crystal & space group & case & theory & remark & E(q = -1, R_eq of q = -2) − E(q = -1, R_eq of q = -1) [eV] & mean number of phonons emitted (Huang–Rhys factor) on relaxing in charge state -1 from the charge -2 geometry & effective vibrational energy ħΩ of the charge -1 state along the -1/-2 configuration coordinate [meV] & E(q = -2, R_eq of q = -1) − E(q = -2, R_eq of q = -2) [eV] & mean number of phonons emitted (Huang–Rhys factor) on relaxing in charge state -2 from the charge -1 geometry & effective vibrational energy ħΩ of the charge -2 state along the -1/-2 configuration coordinate [meV] \\
\hline
monoclinic hafnium dioxide & P2₁/c, no. 14 & (N_O + N_O) complex, O sites with 4 Hf ligands, mean bond length 2.20 Å, and 4 Hf ligands, mean bond length 2.20 Å, net spin moment 1 μB when the charge is -1 and 0 μB when it is -2, metastable geometry at charge -2 & DD-r2SCAN & one charge is never the lowest (negative U); the pair isn't bound at some charges; such values missed their lab check & 1.05 & 31 & 28 & 1.20 & 33 & 31 \\